| Compound | Symmetry | System | Theory | Remark | Result |
|---|---|---|---|---|---|
| N transport along the coincidence interface of Ir(111) with SiO2(0001) (α-quartz, O-terminated) | - | 13:4 heterointerface supercell, azimuthal angle 13.9°, misfit strain of -0.4% and -0.4% accommodated in SiO2 | RPBE | the same calculation in r2SCAN missed its lab check; an idealized interface; some host atoms leave their sites in the lowest form | ΔE_seg (reference: most stable solute site in bulk Ir, negative = segregation favored) -1.89 eV |
| clean InAs(001)-β2(2×4) | - | reaction SiH4(g) → SiH3* + H* (dissociative adsorption; SiH3 goes to the As atom and H to the In atom) at a threefold atom at the trench's edge and the dimer atom that it bears (bare In and bare As), 2.96 nm² supercell | transition-state theory on r2SCAN+rVV10 | this method missed its lab check on barriers | base-10 logarithm of the per-site rate (s⁻¹, per free site) of barrier crossing from the gas at 1 Torr and 400 °C -3.6; base-10 logarithm of the per-site rate (s⁻¹, per free site) of barrier crossing from the gas at 1 Torr and 550 °C -2.3; base-10 logarithm of the per-site rate (s⁻¹, per free site) of barrier crossing from the gas at 1 Torr and 700 °C -1.4; base-10 logarithm of the rate constant (s⁻¹) at 400 °C, with the adsorbed state as the initial state 3.1; base-10 logarithm of the rate constant (s⁻¹) at 550 °C, with the adsorbed state as the initial state 4.7; base-10 logarithm of the rate constant (s⁻¹) at 700 °C, with the adsorbed state as the initial state 5.8 |
| GaAlSb2 | P-4m2 | point defect Rh_Ga, ordered phase of the alloy | G₀W₀@r2SCAN + r2SCAN+rVV10 relaxation energies | spin-orbit coupling matters here, and is left out; less sure for a partly filled d or f shell; a lower state may be missing; not converged with the cell's size; not checked against measurements | charge-state transition level (+/0) referenced to the VBM 0.38 eV; charge-state transition level (0/-) referenced to the VBM 0.76 eV |
| Si3H8* → SiH3SiHSiH3* + H* on Si-terminated RhSi(011) (MnP type, b < a < c) with 10.1 F nm⁻² preadsorbed | - | supercell area of 1.58 nm² | optB88-vdW//rev-vdW-DF2 | the same calculation in rev-vdW-DF2 missed its lab check on clean surfaces' barriers; the layer has a lower arrangement that the search missed; the surface itself rearranges; counts from the reactant's rearranged layer; the top may be too high, as its layer is in a higher form than the reactant's; may include a further rebuilding of the surface; any barrier to entering the layer is left out; DFT didn't follow the whole path | energy of the activated complex relative to the reactant in the gas phase -0.79 eV |